When a neutral vacant zirconium site (Va_Zr) (next to 4 Se and 2 Te) in Ti2Zr2Se5Te3 (space group P1, No. 1) (36-atom host supercell, chemical potentials taken from the elemental phases) is calculated with HSE06+D3(BJ) (remark: doubtful: it includes the strain energy of another functional's geometry), the E_form is 6.17 eV. When a neutral vacant calcium site (Va_Ca) (site 2 of 3) in Au4Ca3Sr (space group P4/mmm, No. 123) (32-atom host supercell, chemical potentials taken from the elemental phases) is calculated with r2SCAN+SOC (remark: doubtful: it includes the strain energy of another functional's geometry), the E_form is 1.73 eV. When a neutral Ru vacancy (next to 4 Al, 1 Nb and 3 Ti) in Ti2NbRu6Al3 (space group C2/m) (24-atom cell, from the pure elements) is calculated with optB88-vdW (remark: doubtful: it includes the strain energy of another functional's geometry), the E_form is 2.25 eV. When neutral indium on the titanium site (In_Ti) in InIr2Ti2 (space group P4/mbm, No. 127) (30-atom host supercell, chemical potentials taken from the elemental phases) is calculated with r2SCAN, the E_form is 1.82 eV. We ran r2SCAN+D3(BJ)-ATM on a neutral vacant titanium site (Va_Ti) (site 1 of 3) in Ti3NbO8 (space group Cm, No. 8) (36-atom host supercell, chemical potentials taken from the elemental phases) and found that its E_form is 7.13 eV. We ran MACE-MPA-0 (machine-learned potential) on a neutral vacant aluminum site (Va_Al) in AlNa3As2 (space group Ibam, No. 72) (48-atom host supercell, chemical potentials taken from the elemental phases) and found that its E_form is 2.56 eV. When a neutral vacant scandium site (Va_Sc) in Ni4ScMg (space group F-43m, No. 216) (24-atom host supercell, chemical potentials taken from the elemental phases) is calculated with optB86b-vdW (remark: doubtful: it includes the strain energy of another functional's geometry), the E_form is 3.53 eV. When a neutral hydrogen interstitial (H_i) in Cu8Ni4Y (space group C2/m, No. 12) (26-atom host supercell, chemical potentials taken from the elemental phases) is calculated with PBEsol, the E_form is -0.01 eV. When a neutral vacant arsenic site (Va_As) (next to 4 In) in GaIn4As5 (space group I-4, No. 82) (40-atom host supercell, chemical potentials taken from the elemental phases) is calculated with r2SCAN, the E_form is 3.00 eV. We ran optB88-vdW on a neutral vacant silver site (Va_Ag) in BiAg4Sb (space group F-43m, No. 216) (24-atom host supercell, chemical potentials taken from the elemental phases) (remark: doubtful: it includes the strain energy of another functional's geometry) and found that its E_form is 0.47 eV. We ran PBEsol on a neutral hydrogen interstitial (H_i) in strontium disilicide (space group R-3m, No. 166) (24-atom cell, Si-rich growth conditions) and found that its E_form is -0.01 eV. When a neutral Cd vacancy (next to 3 S and 1 Se) in Cd5ZnS4Se2 (space group Pmm2) (24-atom cell, from the pure elements) is calculated with BEEF-vdW (remark: doubtful: it includes the strain energy of another functional's geometry), the E_form is 3.50 eV. When a neutral gallium self-interstitial (Ga_i) in Ga5P4Sb (space group Cm, No. 8) (30-atom host supercell, chemical potentials taken from the elemental phases) is calculated with HSE06 (remark: doubtful: it includes the strain energy of another functional's geometry), the E_form is 3.77 eV. We ran vdW-DF3-opt1 on a neutral vacant arsenic site (Va_As) (site 1 of 5) in Ga2In4As5Sb (space group P1, No. 1) (24-atom host supercell, chemical potentials taken from the elemental phases) (remark: doubtful: it includes the strain energy of another functional's geometry) and found that its E_form is 2.13 eV. When neutral tantalum on the copper site (Ta_Cu) in Cu2TaTiGe4 (space group P4mm, No. 99) (32-atom host supercell, chemical potentials taken from the elemental phases) is calculated with PET-MAD-S 1.6 (machine-learned potential), the E_form is 0.93 eV. When neutral indium on the gold site (In_Au) (next to 5 Au, 4 In and 1 Sn) in SnIn2Au6 (space group C2/m, No. 12) (27-atom host supercell, chemical potentials taken from the elemental phases) is calculated with LDA (remark: doubtful: it includes the strain energy of another functional's geometry), the E_form is -0.07 eV. When a neutral Zr-on-Ba antisite in Ba2ZrRuO6 (space group Fm-3m) (30-atom cell, from the pure elements) is calculated with LDA (remark: doubtful: it includes the strain energy of another functional's geometry), the E_form is 1.39 eV. We ran MACE-MPA-0 (machine-learned potential) on a neutral Co vacancy (site 2 of 7) in PdCo7Si2Ge2 (space group Pm) (24-atom cell, from the pure elements) and found that its E_form is 0.86 eV. When neutral manganese on the platinum site (Mn_Pt) (site 1 of 4) in Pt9MnLa2 (space group P4/mmm, No. 123) (24-atom host supercell, chemical potentials taken from the elemental phases) is calculated with WC (remark: doubtful: it includes the strain energy of another functional's geometry), the E_form is -0.38 eV. We ran PET-OMat-S (machine-learned potential) on a neutral vacant zinc site (Va_Zn) (next to 6 Ag, 2 Al and 4 Zn) in Al2Zn4Ag3 (space group C2/m, No. 12) (36-atom host supercell, chemical potentials taken from the elemental phases) and found that its E_form is 0.29 eV. We ran SevenNet-l3i5 (machine-learned potential) on a neutral hydrogen interstitial (H_i) in Pd7YSi2 (space group I4/mmm, No. 139) (30-atom host supercell, chemical potentials taken from the elemental phases) and found that its E_form is 0.09 eV. We ran MACE-MPA-0 (machine-learned potential) on a neutral Ta vacancy (next to 3 N and 3 O) in SrTaNO2 (space group Pm) (30-atom cell, from the pure elements) and found that its E_form is 7.15 eV. We ran r2SCAN+rVV10 on a neutral vacant molybdenum site (Va_Mo) (site 1 of 3) in Mo3TaSe4Te4 (space group Cm, No. 8) (24-atom host supercell, chemical potentials taken from the elemental phases) and found that its E_form is 3.78 eV. We ran r2SCAN+D3(BJ)-ATM on a neutral vacant bromine site (Va_Br) in CdK4Br6 (space group R-3c, No. 167) (44-atom host supercell, chemical potentials taken from the elemental phases) (remark: doubtful: it includes the strain energy of another functional's geometry) and found that its E_form is 3.65 eV. We ran PBEsol on a neutral F vacancy (next to 2 Bi, 8 F, 1 Hg and 1 Na) in NaHgBiF6 (space group P3) (27-atom cell, from the pure elements) and found that its E_form is 3.94 eV. We ran TM on a neutral vacant phosphorus site (Va_P) (site 1 of 3) in Ga6N2P3As (space group P3m1, No. 156) (36-atom host supercell, chemical potentials taken from the elemental phases) (remark: doubtful: it includes the strain energy of another functional's geometry) and found that its E_form is 2.75 eV. When a neutral vacant polonium site (Va_Po) (site 2 of 2) in Cs3PoSe (space group P-6, No. 174) (30-atom host supercell, chemical potentials taken from the elemental phases) is calculated with r2SCAN (remark: doubtful), the E_form is 3.06 eV. When a neutral Y vacancy (6-fold site) in Y2SSe2 (space group Cmcm) (30-atom cell, from the pure elements) is calculated with PET-OMat-S (machine-learned potential) (remark: doubtful: the cell, or its vacuum, may be too small for this result), the E_form is 6.48 eV. When a neutral vacant arsenic site (Va_As) (site 3 of 5) in Ga5In2P2As5 (space group Imm2, No. 44) (28-atom host supercell, chemical potentials taken from the elemental phases) is calculated with HSE06 (remark: doubtful: it includes the strain energy of another functional's geometry), the E_form is 3.09 eV. We ran r2SCAN on a neutral vacant nitrogen site (Va_N) (site 2 of 4) in AlIn3N4 (space group Pc, No. 7) (32-atom host supercell, chemical potentials taken from the elemental phases) and found that its E_form is 2.28 eV. We ran MS-PBEl on a neutral vacant indium site (Va_In) in AlGa3In4Se8 (space group P-42m, No. 111) (32-atom host supercell, chemical potentials taken from the elemental phases) (remark: doubtful: it includes the strain energy of another functional's geometry) and found that its E_form is 0.87 eV. When a neutral hydrogen interstitial (H_i) in PdNbGe (space group P-62m, No. 189) (27-atom host supercell, chemical potentials taken from the elemental phases) is calculated with r2SCAN, the E_form is 0.40 eV.